PBEsol (partly with r²SCAN force constants) + T-matrix and Boltzmann transport gives P_N in beta-trisilicon tetranitride (6h N site, charge -2, P relaxed off-centre, no free-carrier scattering, 1×10²⁰ cm⁻³, direction-averaged) (remark: the same calculation in r2SCAN missed its lab check on dopants that give free carriers; the defect's scattering is probably a little low; this method makes the pure crystal's conductivity far too high) a lattice thermal conductivity at 200 K of 95.2 W/(m K), a lattice thermal conductivity at 400 K of 53.0 W/(m K) and a lattice thermal conductivity at 600 K of 38.5 W/(m K).